{"compound": "alpha-PbO2-type GeO2", "space_group": "Pbcn", "system": "Pb substituting for Ge, 1 in 8", "method": "DFT-r2SCAN", "substitution energy E_sub [eV]": 3.57}
{"compound": "tetragonal Pt2Ag3", "space_group": "I4/mmm", "system": "(001) slab, 10.3 Å thick film", "method": "DFT-HSE06", "calculated electronic band gap [eV]": 0.00}
{"compound": "monoclinic PbSn2HgTe4", "space_group": "P2/m", "system": "neutral Te on the Sn site (Te_Sn) (site 1 of 2), 32 atoms per supercell", "method": "DFT-r2SCAN", "average displacement of first-nearest-neighbor atoms away from the defect site [Å]": 0.014, "max. displacement of host atoms [Å]": 0.097}
{"compound": "tetragonal MgBi2O6", "space_group": "P4_2/mnm", "system": "Pb atom occupying a Bi lattice site (Pb_Bi), substituted fraction x = 1/8", "method": "DFT-HSE06", "remark": "doubtful: it includes the strain energy of another functional's geometry", "substitution energy E_sub [eV]": 2.55}
{"compound": "B1 indium phosphide", "system": "Fe atom occupying an In lattice site (Fe_In), doped with 25% iron", "method": "DFT-HSE06", "N(E) within ~0.4 eV of EF [states/eV per atom]": 0.336, "spin polarisation of the electronic states near the Fermi level [%]": 13.26, "total magnetic moment per cell [μB]": 4.365, "maximum spin magnetic moment on a single atom [μB]": 3.754}
{"compound": "monoclinic RbTiSe2", "space_group": "C2/c", "system": "(001) slab, 11.0 Å thick film", "method": "PBEsol+DMFT", "largest long-lived d-shell local moment in the paramagnetic state [μB]": 1.065, "largest instantaneous d-shell moment m_inst [μB]": 1.689}
{"compound": "RhCoZnAl", "space_group": "F-43m", "method": "DFT-r2SCAN", "calculated electronic band gap [eV]": 0.00}
{"compound": "hexagonal ZrCo6Si6", "space_group": "P6/mmm", "system": "(10-11) slab, 3.7 Å thick film", "method": "DFT-PBEsol", "surface formation energy [J m⁻²]": 2.39}